When a Cl atom (bonded to Hf; one of 2 alike) of intact adsorbed HfCl4 on hydroxylated α-Al2O3(0001), with 5.1 terminal OH and 5.1 bridging OH per nm² (coverage 0.73 per nm²) is calculated with r2SCAN ΔSCF on r2SCAN+rVV10 geometries (remark: its lab check passed, but had no case like this; a bond of the surface opens), the EB(Cl 2p3/2) (adsorbate-free surface E_vac = 0, calibrated to one experimental line) is 204.57 eV.
When a Ga atom (neighbours O at 1.90, 1.90, 1.90 and 2.14 Å; H at 1.68 Å; nearest metal Zn at 2.85 Å; 1.68 Å from the defect) at interstitial H (charge -1; as H on metal; nearest metals Ga at 1.7 Å, Zn at 1.9 Å, Zn at 2.6 Å, Ga at 3.1 Å and Ga at 3.3 Å) in amorphous mixed oxide of indium, gallium and zinc in the atomic proportions 1:4:1 is calculated with r2SCAN ΔSCF (remark: not checked against measurements; a learned potential made the glass; usually not the lowest form at this charge; without the cell's charged background, about 0.2 eV higher per unit of positive charge), the Ga 2p binding energy relative to the average for gallium in the defect-free film is -0.04 eV.
When the reaction Ta(CH3O)5(g) + SiH4(g) → Ta(CH3O)4(SiH3)(g) + CH3OH(g) is calculated with PBE0-D3(BJ)//ωB97X-D3(BJ) (remark: not checked against measurements; the saddle lies below the separated products), the enthalpy of activation at 298 K (singlet pathway, from separated reactants) is 111.5 kJ mol⁻¹.
When Mn on Si's site in Si2N2O (Cmc21) (charge -1, spin 2, about C1 symmetry, nucleus: O with 1 Si at 1.60 Å and 1 Mn at 1.81 Å, 1.81 Å from the atom with the most spin) is calculated with r2SCAN on HSE06 geometries (remark: in a test radical the isotropic part was over 25% off the all-electron value), the isotropic part of the ¹⁷O hyperfine tensor is -3.93 MHz and the A_dip(¹⁷O) (A∥ = A_iso + 2A_dip) is 2.72 MHz.
When Y on Hf's site next to Y on Zr's site in HfZrO4 (Pc) (polar orthorhombic phase, Hf and Zr in alternate (001) planes, charge -1, spin 1/2, about C1 symmetry, nucleus: O with 2 Hf at 2.05 to 2.28 Å and 1 Zr at 2.18 Å, 2.36 Å from the atom with the most spin) is calculated with r2SCAN on HSE06 geometries (remark: this charge is never the stable one; in a test radical the isotropic part was over 25% off the all-electron value), the isotropic part of the ¹⁷O hyperfine tensor is -48.4 MHz and the A_dip(¹⁷O) (A∥ = A_iso + 2A_dip) is -44.9 MHz.
When the elementary step AlH(CH3)2* → AlH(CH3)* + CH3* on Al3Sc(111) (Al/Sc termination) precovered with 5.2 I per nm² (A = 1.16 nm²) is calculated with harmonic transition-state theory on RPBE//rev-vdW-DF2 (remark: an adsorbed state may be short-lived; only an estimate, as no saddle converged), the log10 of the forward rate coefficient in s⁻¹ at 200 °C is 0.4, the log10 of the forward rate coefficient in s⁻¹ at 300 °C is 2.4 and the log10 of the forward rate coefficient in s⁻¹ at 400 °C is 3.8.
When an ordered monolayer of the amine C4H11N (R-NH2 → RNH2*, R = butyl) on bare hexagonal La2O3(0001) (2.99 molecules per nm², 2 per cell) is calculated with BEEF-vdW on rev-vdW-DF2 geometries (remark: not checked against measurements), the average reaction energy per adsorbate (uncoated surface and gas as reference, negative = favourable) is -0.76 eV.
When the band of the bend of CH bonded to two C and Co (mixed with the C-C stretch of CH bonded to two C and Co; the 4th highest in wavenumber of 6 such; 2 modes per cell) at the reacting site after the step CoCp(CO)2 → Co(C5H5)(CO)* + CO* on uncovered (111) face of iridium (simulation cell of 1.0 nm²) is calculated with rev-vdW-DF2 (remark: not checked against measurements; the product may have lower forms), the integrated IR absorption intensity per cell, polarised along the surface normal is 0.4 km/mol.
When a surface N atom (bonded to 3 Si; 2.0 Å below the adsorbate-free surface's top heavy atom; N-Si 1.73 to 1.75 Å) beside intact adsorbed SiMe3(NMe2) on pristine (10-10) facet of β-phase Si3N4 (areal coverage of 0.76 per square nanometer) is calculated with r2SCAN on r2SCAN+rVV10 geometries (remark: a bond of the surface opens), the Bader atomic charge q(N) in the electronic ground state is -2.32 e and the Q_Bader of N (final state, incl. core-hole charge) is -1.74 e.
We ran rev-vdW-DF2 on the band of the umbrella of CH3 bonded to In (2 modes per cell) at the reacting site after the step Hf-O-H* + InMe3 → Hf-O-InMe2* + CH4 (earlier: HfCl4 binds at O-H and loses Cl as HCl, then H2O replaces the grafted group's Cl with OH, releasing HCl (three times)) on α-cristobalite SiO2(101) with 4.9 single silanols per nm² (1.6 nm² cell) (remark: such values missed their lab check in r2SCAN+rVV10; the product may have lower forms) and found that its intensity-weighted band center in the harmonic approximation is 1153 cm⁻¹.
We ran r2SCAN+rVV10 on antipolar orthorhombic (Pbca) ZrO2 doped with 6.25 cat.% Ba, charge-compensated by oxygen vacancies on 3.12% of the O sites (-2% biaxial strain relative to the polar phase's (001) plane, lowest-energy orientation for this phase, one Zr30Ba2O62 SQS cell) and found that its average Bader charge of Ba is 1.54 e, its average Bader charge of Zr is 2.67 e and its average Bader charge of O is -1.34 e.
When Co(PF3)3* dissociation into Co(PF3)2* and PF3* on Co(0001) is calculated with RPBE//rev-vdW-DF2 (remark: a bond is so stretched that an adsorbate may be little more than its pieces; a ligand is bound by another atom than usual), the transition-state energy relative to the adsorbed reactant is 0.47 eV.
When aqueous Ge-O scission with H3PO4 as the etching species (Ge(OH)3-OGe(OH)3 cluster for GeO2) (associative alternative to the lowest reaction path identified, at 1 M etchant with 2 more explicit waters) is calculated with r2SCAN-D4/SMD//B3LYP-D4 (remark: this method missed its lab check), the activation free energy at 25 °C (largest rise from the reactants or any earlier minimum) is 34.8 kJ mol⁻¹.
We ran r2SCAN+rVV10 on EtOH adsorbed on bare 4H-SiC(11-20) (molecularly adsorbed at 0.93 per nm²) (remark: this method missed its lab check; at best metastable, as a reacted form is lower in r2SCAN+rVV10) and found that its E_ads (negative for stable adsorption) is -1.85 eV.
We ran PBEsol on HSE06 geometries on the (Ga_{As} + Ga_{As}) complex in GaAs (charge -1, spin 1/2, about C1 symmetry, nucleus: As with 4 Ga at 2.44 to 2.47 Å, 3.93 Å from the atom with the most spin) (remark: sensitive to the k-mesh) and found that its eQV_zz/h at the ⁷⁵As nucleus is -37.3 MHz and its local spin population from Voronoi analysis is 0.063 electrons.
When a C atom (bonded to 3 H and C) of intact adsorbed BuSH on monoclinic HfO2(-111) fluorinated to 18.3 F atoms/nm² (areal coverage of 0.76 per square nanometer) is calculated with HSE06 ΔSCF on r2SCAN+rVV10 geometries (remark: not checked against measurements; the surface is metastable, as it has a lower form; a bond of the surface opens), the core-level C 1s binding-energy shift (relative to C bonded to 3 H and C in gaseous BuSH) is -0.30 eV.